crystal  symmetry  case  method  result
lead diselenite  P2₁/c, No. 14  -  DFT-r2SCAN  c_V(298 K) 0.355 J/(g K)
ordered BaZr₀.₅Ti₀.₅O₃  Fm-3m, No. 225  -  DFT-r2SCAN  slope of E_g(T) at 300 K from lattice expansion alone -0.09 meV/K; thermal-expansion term of the zero-point band-gap renormalisation -20 meV; ΔE_g(300 K) from thermal expansion (incl. zero-point) -38 meV
Ca₃AsBr₃  Pm-3m, No. 221  -  r2SCAN+rVV10 and r2SCAN  averaged LO-phonon energy E_LO 28 meV
ordered Cd₀.₅Zn₀.₅Se  R3m, No. 160  electrons in the conduction band  HSE06 with spin–orbit coupling  maximum PF/τ at 300 K 1.4 ×10¹⁰ W/(m K² s); maximum PF/τ at 600 K 3.8 ×10¹⁰ W/(m K² s); maximum PF/τ at 900 K 6.9 ×10¹⁰ W/(m K² s)